{"compound": "Ag2InGaSe4", "space_group": "I-4", "system": "(100) surface, 15.0 Å film", "method": "r2SCAN", "surface energy per unit area [J/m²]": 0.6}
{"compound": "NaNO2", "space_group": "Imm2", "system": "(110) surface, 9.1 Å film", "method": "r2SCAN", "average distance from each atom to its closest neighbor [Å]": 1.545, "slab thickness between the outermost nuclei [Å]": 6.895, "shortest nearest-neighbor distance [Å]": 1.258}
{"compound": "RuSeTe", "space_group": "Pmn21, No. 31", "method": "PET-OMAD-S (machine-learned potential)", "remark": "without LO-TO splitting", "highest optical phonon frequency at Γ [cm⁻¹]": 251}
{"compound": "MoGeSi", "space_group": "I4mm, No. 107", "system": "(110) surface plane, 11.6 Å slab", "method": "PBE", "average distance from each atom to its closest neighbor [Å]": 2.584, "slab thickness between the outermost nuclei [Å]": 9.510, "shortest nearest-neighbor distance [Å]": 2.511}
{"compound": "Sc4YN5", "space_group": "I4/m, No. 87", "method": "PBEsol", "lowest q = 0 optical phonon frequency ν_opt (minus sign if imaginary) [cm⁻¹]": 198.4}
{"compound": "boron arsenide", "space_group": "P63/mmc, No. 194", "system": "2D sheet, 1-layer", "method": "HSE03", "computed minimum direct energy gap [eV]": 1.072, "lab value": "bulk BAs (F-43m): smallest direct gap 4.12 eV (298 K, ellipsometry)"}
{"compound": "Hf3CN2", "space_group": "C2/m, No. 12", "method": "r2SCAN", "average DOS within approximately ±0.4 eV of the Fermi level [states/eV per atom]": 0.232}
{"compound": "CuPt-type In0.5Al0.5P", "system": "(11-20) surface plane, 6.0 Å slab", "method": "PBEsol", "electron affinity [eV]": 4.9}
{"compound": "ordered In0.8Al0.2As", "space_group": "Cm, No. 8", "system": "V_As^× center (site 4 of 5), supercell of 30 atoms", "method": "PBE", "mean outward NN displacement Δr around the defect [Å]": -0.045, "maximum host-atom displacement Δr_max [Å]": 0.866}
{"compound": "ordered CsCl0.5I0.5", "space_group": "R-3m, No. 166", "system": "(10-10) surface plane, 10.1 Å slab", "method": "PBE0@PBE", "computed minimum direct energy gap [eV]": 4.782}
{"compound": "LaTiNO2", "space_group": "I212121", "system": "Y substituting for La, 1 in 6", "method": "PET-OMat-S (machine-learned potential)", "substitutional energy [eV]": 0.2}
{"compound": "zinc-blende cadmium selenide", "system": "O_i^× center, supercell of 32 atoms, under cadmium-rich conditions", "method": "r²SCAN+rVV10", "remark": "doubtful: it includes the strain energy of another functional's geometry", "E_form [eV]": 0.0}
{"compound": "Cu2Co", "space_group": "P-3m1, No. 164", "method": "WC", "computed electronic band gap [eV]": 0.0}
{"compound": "PbGe7", "space_group": "Pmm2, No. 25", "system": "Sb_Ge center (site 4 of 5), substituted fraction x = 1/28", "method": "PBEsol", "substitutional energy [eV]": 0.5}
{"compound": "ordered GaTe0.25Se0.75", "space_group": "P2/m, No. 10", "system": "2D sheet, layer count 2", "method": "r²SCAN+D3(BJ)", "average distance from each atom to its closest neighbor [Å]": 2.467, "separation of the outermost nuclei along the surface normal [Å]": 13.13, "average interlayer distance d [Å]": 8.377}
{"compound": "Si5GeN8", "space_group": "Pm", "system": "O substituting for N (site 3 of 8), 1 in 16", "method": "PBE", "total magnetization of the cell [Bohr magnetons]": 1, "largest local spin magnetic moment μ_spin [Bohr magnetons]": 0.121}
{"compound": "AlBN2", "space_group": "P3m1", "system": "(11-20) surface, 7.1 Å film", "method": "PBEsol+D3(BJ)", "electron affinity [eV]": 2.5}
{"compound": "SrGeMoO6", "space_group": "P312, No. 149", "method": "PBE", "length of lattice vector a [Å]": 5.151, "length of lattice vector c [Å]": 5.405, "density ρ [g/cm3]": 4.709, "average distance from each atom to its closest neighbor [Å]": 1.996, "shortest nearest-neighbor distance [Å]": 1.924}
{"compound": "ordered W0.75Mo0.25Te2", "space_group": "Pm, No. 6", "system": "Bi_Te center (site 6 of 8), 12.5% Bi substitution", "method": "r²SCAN+rVV10", "average DOS within approximately ±0.4 eV of the Fermi level [states/eV per atom]": 0.333}
{"compound": "ordered SnS1.75Se0.25", "space_group": "R3m, No. 160", "system": "V_Sn^× center (next to 6 S), supercell of 24 atoms", "method": "LDA", "remark": "doubtful: the moment doesn't fit the electron count, so bands are partly filled on this k-mesh", "total magnetization of the cell [Bohr magnetons]": 2.689, "largest local spin magnetic moment μ_spin [Bohr magnetons]": 0.238}
{"compound": "trinickel disulfide", "system": "thin (10-11)-oriented layer, ≈12-Å-thick layer", "method": "r²SCAN+rVV10", "average DOS within approximately ±0.2 eV of the Fermi level [states/eV per atom]": 0.519}
{"compound": "ordered WGe0.75Si1.25", "space_group": "Pm, No. 6", "system": "V_W^× center (site 4 of 4), 24-atom supercell, elemental reference states", "method": "SevenNet-0 (machine-learned potential)", "E_form [eV]": 1.2}
{"compound": "ordered InP0.75As0.25", "space_group": "Amm2, No. 38", "system": "V_In^× center (next to 1 As and 3 P), supercell of 32 atoms", "method": "PBEsol", "remark": "doubtful", "total magnetization of the cell [Bohr magnetons]": 0.214, "largest local spin magnetic moment μ_spin [Bohr magnetons]": 0.049}
{"compound": "Na5SrCaP3", "space_group": "I-4m2", "system": "(100) surface, 9.9 Å film", "method": "PBE", "average distance from each atom to its closest neighbor [Å]": 2.912, "slab thickness between the outermost nuclei [Å]": 11.29, "shortest nearest-neighbor distance [Å]": 2.800}